DFT results

1. ScNi<sub>6</sub>P<sub>4</sub> (space group P-6m2, no. 187): DFT-PBEsol density of states within about 0.4 eV of the Fermi level 0.523 states/eV per atom
2. VTe<sub>5</sub> (space group Cmcm, no. 63): rVV10 density of states within about 0.4 eV of the Fermi level 0.406 states/eV per atom, largest spin moment on one atom 1.248 μB
3. palladium diselenide (space group Pa-3, no. 205), Mn<sub>Pd</sub>, 1/8 substitution: DFT-PBEsol density of states within about 0.4 eV of the Fermi level 0.583 states/eV per atom
4. Ni6SnSe2 (space group Cm): hybrid DFT (HSE06) density of states within about 0.4 eV of the Fermi level 0.399 states/eV per atom
5. RuB2 (space group Pmmn), Si substituting for Ru, 1 in 8: hybrid DFT (HSE06) density of states within about 0.4 eV of the Fermi level 0.168 states/eV per atom
6. CaNi<sub>3</sub>O<sub>4</sub> (space group Pm-3n, no. 223): DFT (r2SCAN) density of states within about 0.4 eV of the Fermi level 0.290 states/eV per atom
7. cubic BaFeO3 (space group Pm-3m), Co substituting for Fe, 1 in 7: DFT-PBEsol density of states within about 0.4 eV of the Fermi level 0.267 states/eV per atom, spin polarisation near the Fermi level -26.46 %, net spin moment of the cell 23.35 μB, largest spin moment on one atom 2.692 μB
8. HfCoSi (space group Pnma, no. 62), Pd<sub>Co</sub>, 1/8 substitution: DFT-PBEsol density of states within about 0.4 eV of the Fermi level 0.683 states/eV per atom
9. Ta<sub>4</sub>HfV<sub>3</sub>C<sub>6</sub> (space group P1, no. 1): DFT (r2SCAN) density of states within about 0.4 eV of the Fermi level 0.438 states/eV per atom, energy of mixing from Ta2V2C3 and Ta2Hf2C3 in the C2/m structure 39.94 meV/atom
10. V<sub>4</sub>MnAl (space group P4/mmm, no. 123), Ti<sub>V</sub> (next to 4 Al, 1 Mn and 9 V), 1/16 substitution: DFT (r2SCAN) density of states within about 0.4 eV of the Fermi level 1.001 states/eV per atom
11. V<sub>3</sub>CrMn (space group C2/c, no. 15), Cd<sub>Mn</sub>, 1/6 substitution: DFT (r2SCAN) density of states within about 0.4 eV of the Fermi level 0.710 states/eV per atom
12. Sc<sub>6</sub>GeTe<sub>5</sub> (space group C2/m, no. 12): DFT (r2SCAN) density of states within about 0.4 eV of the Fermi level 0.550 states/eV per atom, shear modulus (Hill average) 37.46 GPa, Young's modulus (Hill average) 94.17 GPa, Poisson's ratio (Hill average) 0.257, longitudinal speed of sound in a polycrystal 4.586 km/s, transverse speed of sound in a polycrystal 2.623 km/s